First-principles data

Calculations on ordered In0.5Ga0.25Al0.25P0.75As0.25 (space group Cm) (constrained to the In2GaAlP3Sb lattice) with r2SCAN yield a frequency of the lowest Γ-point optical mode (negative values denote imaginary frequencies) of 71.80 cm^-1.
With HSE06, we obtain for Rb2NaTeH (space group P4/mmm) an average volume per atom of 31.7 A^3/atom.
With r2SCAN, we obtain for CuNi2Ta (space group I-4m2) (constrained to the ZrNi2Cu lattice) an electronic DOS in a window of about ±0.2 eV centered on the Fermi energy of 0.694 states/eV per atom, a mean Fermi velocity ⟨vF⟩ of 2.371 10⁵ m/s, a spin polarization near the Fermi level of 32.24 %, a max. atomic spin moment ms of 0.193 Bohr magnetons, a free-carrier plasma energy averaged over all directions of 3.685 eV and a free-carrier plasma energy in the ab plane of 4.285 eV.
With HSE06, we obtain for Al2TiSi (space group I-4m2) an electronic DOS in a window of about ±0.2 eV centered on the Fermi energy of 0.139 states/eV per atom.
Calculations on K2AcLaO4 (space group P2/m) with PBEsol yield an εs of 18.8.
With PBEsol+SOC, we obtain for Au7Ga (space group Fm-3m) (remark: doubtful: it includes the strain energy of another functional's geometry) a formation enthalpy of -0.03 eV atom⁻¹.
Calculations on ZrPtPd2 (space group Cmcm) with MACE-MPA-0 (machine-learned potential) yield an average volume per atom of 16.6 A^3/atom.
Calculations on PtFrO2 (space group Cmcm) with BEEF-vdW yield an electronic DOS in a window of about ±0.4 eV centered on the Fermi energy of 0.561 states/eV per atom.